| Crystal | Symmetry | Case | Functional | Calculated largest gap near E$_F$ [eV] |
|---|---|---|---|---|
| Mg3CdSe4 | P-43m | P substituting for Se, 1 in 16 | DFT-HSE06 | 2.422 |